Simulation summary

Q: What does BEEF-vdW give for BiLaO3 in Pnma?
A: The computed smallest direct gap is 2.986 eV.

Task: estimate the HSE06+D3 result for H2HgNCl in Pmma.
Answer: computed smallest direct gap 3.973 eV

Task: estimate the HSE result for ScY3C2Se2(11-20) surface in P3m1 (5.5 Å thin film).
Answer: computed smallest direct gap 1.006 eV

Task: estimate the HSE result for ordered Mg0.5Cd0.5S0.75Se0.25(010) surface in Cm (4.1 Å thin film).
Answer: computed smallest direct gap 3.738 eV

Q: What does HSEsol give for the (11-20) surface of Sc2Te3 in R-3 (14.1 Å film)?
A: The computed smallest direct gap is 1.185 eV.

Q: What does HSE give for Bi3SbS6(100) surface in Cmc21 (10.9 Å thin film) (remark: doubtful: the cells may differ in a second way, such as a distortion that only some of them made, so their differences needn't come from the stated change)?
A: The computed smallest direct gap is 2.387 eV.

Task: estimate the r²SCAN result for ordered Cs0.5Na2.5Bi(11-20) surface in P3m1 (10.9 Å thin film).
Answer: computed smallest direct gap 0.332 eV

Task: estimate the LDA result for an ultrathin sheet of Ge2PtSe2Te2 in C2/m (3 monolayers).
Answer: computed smallest direct gap 0.274 eV